At the PET-OMat-S (machine-learned potential) level, tetragonal Rh4AuSn3 (P4/mmm) shows a modulus of rigidity (Hill average) of 43.69 GPa, a Young's modulus E in the Hill approximation of 119.7 GPa, a C11 of 200.5 GPa, a C12 of 120.2 GPa, a C13 of 137.5 GPa and a C33 of 193.0 GPa.

At the SevenNet-0+D3(BJ) (machine-learned potential) level, tetragonal ordered AlAs0.2Sb0.8 (I-4) shows a modulus of rigidity (Hill average) of 18.48 GPa, a Young's modulus E in the Hill approximation of 50.06 GPa, a C11 of 78.06 GPa, a C12 of 44.34 GPa, a C13 of 48.60 GPa and a C33 of 75.58 GPa.

At the PET-OMat-S (machine-learned potential) level, hexagonal Nb3Pt3Ge2Si (P-62m) shows a modulus of rigidity (Hill average) of 72.22 GPa, a Young's modulus E in the Hill approximation of 193.4 GPa, a Hill-averaged Poisson ratio of 0.339, an isotropic aggregate V_P of 4.987 km/s, a polycrystalline shear wave velocity of 2.462 km/s and a Debye temperature from elastic wave velocities of 326.1 K.

At the PET-MAD-S 1.6 (machine-learned potential) level, tetragonal Hf2RuPdAs2 (I-42d) shows a modulus of rigidity (Hill average) of 39.90 GPa, a Young's modulus E in the Hill approximation of 110.9 GPa, a C11 of 195.9 GPa, a C12 of 153.9 GPa, a C13 of 149.2 GPa and a C33 of 206.5 GPa.

According to PET-OMAD-S (machine-learned potential), CuTa4W5 (P4/mmm) has a modulus of rigidity (Hill average) of 65.25 GPa, a Young's modulus E in the Hill approximation of 179.1 GPa, a C11 of 297.0 GPa, a C12 of 207.6 GPa, a C13 of 192.7 GPa and a C33 of 321.1 GPa.

According to SOGGA11, hexagonal MgZrS2 (P63/mmc) (in the unit cell of MgZrSe2) has a modulus of rigidity (Hill average) of 40.01 GPa, a Young's modulus E in the Hill approximation of 95.89 GPa, a C11 of 106.2 GPa, a C12 of 19.28 GPa and a C13 of 24.99 GPa.

At the DFT (PBEsol) level, rhombohedral Ag3TeSe3Br (R3m) shows a modulus of rigidity (Hill average) of 4.49 GPa, a Young's modulus E in the Hill approximation of 12.96 GPa, a C11 of 57.93 GPa, a C12 of 33.03 GPa and a C13 of 30.58 GPa.

At the SevenNet-0 (machine-learned potential) level, rhombohedral In2Ga5P5Sb2 (R3m) shows a modulus of rigidity (Hill average) of 21.24 GPa, a Young's modulus E in the Hill approximation of 56.23 GPa, a C11 of 86.44 GPa, a C12 of 39.56 GPa, a C13 of 34.67 GPa and a C33 of 88.35 GPa.

According to DFT (r2SCAN), Ca2ZnGe (Fm-3m) (on the lattice of Ca2ZnSn) has a modulus of rigidity (Hill average) of 25.86 GPa, a Young's modulus E in the Hill approximation of 58.93 GPa, a C11 of 65.29 GPa, a C12 of 8.24 GPa, a C44 of 24.22 GPa and a Hill-averaged Poisson ratio of 0.140.

According to SevenNet-0 (machine-learned potential), trigonal CaMgHg2Al2 (P-3m1) has a modulus of rigidity (Hill average) of 16.22 GPa, a Young's modulus E in the Hill approximation of 43.60 GPa, a C11 of 91.21 GPa, a C12 of 55.95 GPa, a C13 of 32.61 GPa and a C33 of 43.55 GPa.

According to PET-OMat-S (machine-learned potential), tetragonal WCoNi6 (P4/mmm) has a modulus of rigidity (Hill average) of 90.69 GPa, a Young's modulus E in the Hill approximation of 238.2 GPa, a C11 of 297.4 GPa, a C12 of 172.4 GPa, a C13 of 175.2 GPa and a C33 of 275.7 GPa.

At the DFT (PBEsol) level, rhombohedral B3Al5As3Sb5 (R3m) shows a modulus of rigidity (Hill average) of 35.34 GPa, a Young's modulus E in the Hill approximation of 90.35 GPa, a C11 of 108.7 GPa, a C12 of 41.33 GPa, a C13 of 39.99 GPa and a C33 of 159.8 GPa.

According to SevenNet-0 (machine-learned potential), rhombohedral Al7P5Sb2 (R3m) has a modulus of rigidity (Hill average) of 27.74 GPa, a Young's modulus E in the Hill approximation of 73.69 GPa, a C11 of 115.0 GPa, a C12 of 52.25 GPa, a C13 of 47.36 GPa and a C33 of 120.7 GPa.

At the SevenNet-0 (machine-learned potential) level, monoclinic GaAlBAs3 (Cm) (in the unit cell of GaAlBP3) shows a modulus of rigidity (Hill average) of 21.37 GPa, a Young's modulus E in the Hill approximation of 60.59 GPa, a Hill-averaged Poisson ratio of 0.418, an isotropic aggregate V_P of 5.354 km/s, a polycrystalline shear wave velocity of 2.012 km/s and a Debye temperature from elastic wave velocities of 262.2 K.

According to PET-OMat-S (machine-learned potential), trigonal Zr3TaSi2 (P-3m1) has a modulus of rigidity (Hill average) of 38.89 GPa, a Young's modulus E in the Hill approximation of 106.3 GPa, a C11 of 190.2 GPa, a C12 of 141.7 GPa, a C13 of 72.17 GPa and a C33 of 248.9 GPa.

At the MACE-MPA-0 (machine-learned potential) level, monoclinic Ba4RuAu (C2/m) shows a modulus of rigidity (Hill average) of 5.89 GPa, a Young's modulus E in the Hill approximation of 15.26 GPa, a Hill-averaged Poisson ratio of 0.296, an isotropic aggregate V_P of 1.993 km/s, a polycrystalline shear wave velocity of 1.073 km/s and a Debye temperature from elastic wave velocities of 99.65 K.